Ba$_3$Sr$_3$As$_4$P$_2$ in P$\bar{6}$2m, No. 189 was studied in DFT (r2SCAN), where its lattice constant a equals 8.412 angstrom, its unit-cell edge length c equals 6.419 angstrom, its density equals 4.375 g/cm^3 and its nearest-neighbor distance averaged over all atoms equals 2.821 angstrom.

Within DFT (r2SCAN), zinc-blende magnesium selenide is found to have a lattice constant a of 5.947 angstrom, a density of 3.261 g/cm^3, a nearest-neighbor distance averaged over all atoms of 2.575 angstrom, a shortest Se nearest-neighbour distance of 2.575 angstrom and a longest Se bond length in the first coordination shell of 2.575 angstrom. In experiments on MgSe (cubic), the density is 4.2 g/cm³.

SrCa$_5$O$_6$ in C2/m, No. 12 (under biaxial strain of -1% in the (001) plane) was studied in DFT (r2SCAN), where its lattice constant a equals 5.894 angstrom, its unit-cell edge length b equals 10.21 angstrom, its unit-cell edge length c equals 5.974 angstrom, its density equals 3.756 g/cm^3, its nearest-neighbor distance averaged over all atoms equals 2.368 angstrom and its shortest Sr nearest-neighbour distance equals 2.483 angstrom.

rhombohedral antimony telluride in R$\bar{3}$m, No. 166 (+0.8% strain applied along the [1$\bar{1}$00] axis) was studied in r2SCAN+D3(BJ), where its lattice constant a equals 4.304 angstrom, its unit-cell edge length c equals 30.84 angstrom, its density equals 6.337 g/cm^3, its nearest-neighbor distance averaged over all atoms equals 3.031 angstrom, its shortest Te nearest-neighbour distance equals 2.998 angstrom and its longest Te bond length in the first coordination shell equals 3.167 angstrom. In the lab, unstrained Sb2Te3 (R-3m) shows a = 4.264, c = 30.458 Å. In the lab, unstrained Sb2Te3 (tetradymite, R-3m) shows a density of 6.44 g/cm³.